Calculated properties

| Crystal | System | Functional | Remark | Result |
|---|---|---|---|---|
| clean GaN (10-10) | reaction AlCl3(g) → AlCl2* + Cl* (dissociative adsorption; AlCl2 goes to the Ga atom and Cl to the N atom) at two bonded surface atoms (bare Ga and bare N), surface supercell of 1.32 nm² | RPBE//r²SCAN+rVV10 | not checked against measurements | adsorption energy before reaction (negative if bound) -2.01 eV; overall reaction energy, from the separated reactants to the product 1.67 eV; ΔE_rxn from the separated reactants to the product, at the most favourable site found -2.11 eV |
| t-HfO₂ (101) slab in vacuum (P42/nmc, 5 cation layers) | clean (2×1) slab, indexed to a 3.6 Å × 3.6 Å × 5.2 Å cell | LDA on r²SCAN+rVV10 geometries | not checked against measurements | surface energy (mean of both faces) 1.48 J/m^2; energy above the bulk monoclinic (P21/c) polymorph 526.3 meV per cation; bulk energy difference ΔE, parent phase minus monoclinic (P21/c) phase 114.6 meV per cation; magnitude of the vacuum-level step across the film 0.00 eV |
| H₃PO₄-mediated Si–N bond cleavage in the Si(NH₂)₂F-NHSiH₃ cluster model of SiN_x in water | 4 additional explicit H₂O, etchant at 1 mol L⁻¹, associative reaction path | ωB97M-V/SMD//B3LYP-D4 | this method missed its lab check; probably overstates the barrier, as another protonated group would leave first; ωB97M-V's Si-N barriers are far below those from measured etch rates | largest free energy barrier at 25 °C measured from the reactants or any preceding minimum 34.6 kJ mol⁻¹; log10 of the Eyring rate constant per bond (s⁻¹) at 25 °C and 1 M etchant 6.7 |
| hydroxylated wurtzite ZnO(0001), with 5.6 bridging OH per nm² | reaction OH* + EtSH → SEt* + H2O (surface group's replacement), 1.08 nm² cell | rev-vdW-DF2//r²SCAN+rVV10 | not checked against measurements; the polar slab has an unscreened field | adsorption energy before reaction (negative if bound) -0.57 eV |
| Si₃H₈* → SiH₃SiHSiH₃* + H* step on ruthenium/silicon-terminated CsCl-type RuSi(110) | - | rev-vdW-DF2 | not checked against measurements; an adsorbate has partly split; a bond is so stretched that an adsorbate may be little more than its pieces | reaction energy with each species adsorbed separately 0.35 eV |
| single Ge impurity atom in fluorosilicate glass (FSG) (SiOF) with 7% F | q = +1, midgap Fermi level, mean over the most stable site in each supercell | PBEsol on r²SCAN geometries | not checked against measurements; the glass is a bond-switching model | formation energy with μ_Ge = E(bulk Ge) 2.98 eV; E_sol (ref. free Ge atom) -1.17 eV |
| isolated slab with 6 metal-atom layers built from bulk ferroelectric Pca21 Hf₀.₅Zr₀.₅O₂ in the (001) orientation | c is the polar axis, cation planes alternate between Hf and Zr, per 1×2 cell of 53 Å²: 1 × F⁻ addition on the positive surface, 1 × O-to-F exchange on the negative surface | HSE06 on r²SCAN+rVV10 geometries | not checked against measurements; the k-mesh can miss a band edge | bulk-based EA of the positively polarized surface 3.14 eV; electron affinity χ of the negatively poled surface, referenced to the bulk conduction band minimum 3.21 eV |
| low-density a-InGaZnO₄ model with ρ = 5.53 g·cm⁻³ | In atom (neighbours O at 2.09, 2.10, 2.13, 2.19 and 2.21 Å; H at 2.23 Å; nearest metal Ga at 2.95 Å; 2.23 Å from the defect) at an O vacancy holding two H (charge +1; as two H on metals; the missing O was bonded to 2 In, 1 Ga and 1 Zn; nearest metals Ga at 1.7 Å, Zn at 2.0 Å, In at 2.6 Å, In at 2.9 Å and Ga at 3.1 Å) | LAK on r²SCAN geometries | a learned potential made the glass; the structure isn't a minimum in HSE06; this form is never the stable one in HSE06 | integrated s spin density within the atom's PAW sphere -0.003 electrons; on-site p spin magnetisation within the PAW radius -0.003 electrons; atomic d spin population ρd within the PAW radius 0.003 electrons |